| compound | space group | case | theory | remark | result |
|---|---|---|---|---|---|
| near-interface Si dangling bond with three O back-bonds at SiO₂/Si-strained Si₀.₅Ge₀.₅(001) | - | 3.6 Å into the amorphous SiO2 from interface 2, total charge 0, reaction: Si-H + NH3 → Si-NH2 + H2 | r2SCAN + transition-state theory with a kT/h prefactor | one path at one site in one model; the products have a lower arrangement; not checked against measurements | log10 k_−1 (k_−1 in s⁻¹, reverse step, ZPE-corrected) at 125 °C -8.3; log10 k_−1 (k_−1 in s⁻¹, reverse step, ZPE-corrected) at 400 °C 0.6 |
| Al₃Zr | I4/mmm | free-standing (101) slab, 0.44 nm thick,, D0_23 structure, 9-layer slab, both surfaces Al-terminated, cut plane 0.49 Å above the next Al layer | DFT (r2SCAN) | this method missed its lab check on elements' work functions; the relaxation wasn't fully converged; magnetic here, unlike the bulk, perhaps spuriously | workfunction ϕ 4.38 eV |
| Al₇BN₈ | Cm | Co_B defect, alloy with ordered site occupancies | r2SCAN with HSE06 band edges | such peaks were too low in GaN; this method missed its lab check on levels | emission peak energy for radiative electron capture in charge state 0 2.45 eV |
| ZrO₂:Mg (Pca2₁, 6.25% cation-site substitution, 3.12% of O sites vacant for charge balance) | - | film orientation (001), 0% biaxial strain, single quasi-random Zr₃₀Mg₂O₆₂ supercell, lowest unconstrained path located for switching 32 formula units | r2SCAN+rVV10 | not checked against measurements; the polar phase is strongly distorted; its saddle is one of uniform reversal | ferroelectric switching barrier 12.3 meV per formula unit |